Simulation summary

## rhombohedral barium titanate, Pt<sub>i</sub>
DFT-r2SCAN results
remark: the spin is unsure; a lower state may be missing
m<sub>loc</sub>(Pt), q = +4, PAW-sphere projection: 0.56 μB
m<sub>loc</sub>(Pt), q = +3, PAW-sphere projection: 0.36 μB

## monoclinic YAl<sub>3</sub>N<sub>4</sub> in Cm, no. 8, Pt<sub>Al</sub>, alloy with ordered site occupancy, 2a crystallographic site with 4 adjacent nitrogen atoms, 1.95 Å away on average
DFT-r2SCAN results
remark: the spin is unsure
m<sub>loc</sub>(Pt), q = +2, PAW-sphere projection: 0.26 μB
m<sub>loc</sub>(Pt), q = 0, PAW-sphere projection: 0.43 μB
m<sub>loc</sub>(Pt), q = -2, PAW-sphere projection: 0.39 μB